the transition state of the gas-phase ligand exchange Al(CH3CH(CH3)O)(CH3)2 + GeH4 → AlH(CH3)2 + GeH3OCH(CH3)2 (via the spin-singlet route) was studied in ωB97X-D3(BJ), where its forming Ge–O bond length equals 2.04 angstrom and its Mayer bond order of the forming Ge-O bond equals 0.42. Within B3LYP-D4/C-PCM, TS1 (Ge(OGeH₃)₂(OH)-OGeH₃ + HCl, Ge–O cleavage, GeO₂ cluster model, aq.) (3 further explicit waters, etchant at 1 mol/L, its parts already together, associative path; at this point: Ge-Cl forms and H transfer) is found to have a d(Ge–O) for the bond to the leaving group of 1.785 angstrom, an unsigned wavenumber of the imaginary mode of 371 1/cm, a forming Ge–Cl bond distance of 2.527 angstrom and an entering group–reaction centre–leaving group angle of 89 °. the third transition state in the aqueous cleavage of the Ge-O bond of Ge(OH)3-OSiH3 (a cluster model of SiGe's oxide) by H3PO4 (1 further explicit water, etchant at 1 mol/L, associative path; at this point: Ge-O breaks) was studied in B3LYP-D4/C-PCM, where its d(Ge–O) for the bond to the leaving group equals 2.684 angstrom and its unsigned wavenumber of the imaginary mode equals 53 1/cm. Within B3LYP-D4/C-PCM, the first intermediate in the aqueous cleavage of the Ge-O bond of GeF3-OSi(OH)3 (a cluster model of a silicate of Ge) by H2O2 (keeping its O-O bond) (3 further explicit waters, etchant at 1 mol/L, associative path; at this point: adduct) is found to have a d(Ge–O) for the bond to the leaving group of 1.754 angstrom. Within B3LYP-D4/C-PCM, the first intermediate in the aqueous cleavage of the Ge-O bond of Ge(OH)F2-OSiH3 (a cluster model of SiGe's oxide) by H3PO4 (3 further explicit waters, etchant at 1 mol/L, associative path; at this point: adduct) is found to have a d(Ge–O) for the bond to the leaving group of 1.767 angstrom. Within B3LYP-D4/C-PCM, the fifth intermediate in the aqueous cleavage of the Ge-O bond of GeF3-OSi(OH)3 (a cluster model of a silicate of Ge) by OH⁻ (3 further explicit waters, etchant at 1 mol/L, associative path; at this point: adduct) is found to have a d(Ge–O) for the bond to the leaving group of 2.136 angstrom. the reaction of GeH₄ with CH₃CH₂OH to form GeH₃OCH₂CH₃ and H₂ in the gas phase was studied in ωB97X-D3(BJ), where its Ge–O internuclear separation for the new bond in the first-listed product equals 1.78 angstrom, its first-product Mayer bond order for the newly created Ge–O bond equals 0.99, its Hirshfeld atomic charge of germanium in product 1 equals 0.37 e, its d(H–H) of the new bond in the second product equals 0.76 angstrom and its Mayer BO (new H-H bond, product 2) equals 1.00. intermediate IM2 in the attack of H₃PO₄ on Ge(OGeH₃)(OH)₂-OGeH₃ (a molecular model of GeO₂) leading to Ge–O cleavage in water (3 further explicit waters, etchant at 1 mol/L, associative path; at this point: adduct) was studied in B3LYP-D4/C-PCM, where its d(Ge–O) for the bond to the leaving group equals 1.963 angstrom. gaseous Ge(dmae)2 (name: bis(2-dimethylaminoethoxo)germanium) was studied in ωB97X-D3(BJ), where its distance from the germanium centre to a ligand oxygen atom equals 1.869 angstrom, its distance from the germanium centre to a ligand nitrogen atom equals 2.402 angstrom, its N–Ge–N interatomic angle equals 151 °, its smallest ∠(N–Ge–O) equals 79 °, its largest ∠N–Ge–O equals 82 ° and its O–Ge–O interatomic angle equals 99 °. the reaction of GeH₂(OCH₃)₂ with CH₃OH to form GeH(OCH₃)₃ and H₂ in the gas phase was studied in ωB97X-D3(BJ), where its Ge–O internuclear separation for the new bond in the first-listed product equals 1.77 angstrom, its first-product Mayer bond order for the newly created Ge–O bond equals 1.06, its Hirshfeld atomic charge of germanium in product 1 equals 0.57 e, its d(H–H) of the new bond in the second product equals 0.76 angstrom and its Mayer BO (new H-H bond, product 2) equals 1.00.